| Compound | Symmetry | System | Method | Remark | Result |
|---|---|---|---|---|---|
| BaSrHfTiO6 | P4/nmm | -2.25% biaxial strain in the (001) plane | GGA-PBE | - | computed smallest direct gap 1.825 eV |
| BaNi2P2 | #139 | in the BaIr2P2 lattice | GGA-PBEsol | - | density of states within about 0.2 eV of the Fermi level 0.757 states/eV per atom |
| Ta3Ga | Pm-3n | - | PET-OMat-S (machine-learned potential) | without LO-TO splitting | highest zone-center phonon 212 cm-1 |
| RbSb2 | #227 | - | PET-OMAD-S (machine-learned potential) | - | longitudinal speed of sound in a polycrystal 3.193 km/s; transverse speed of sound in a polycrystal 1.742 km/s; elastic Debye temperature 182.8 K |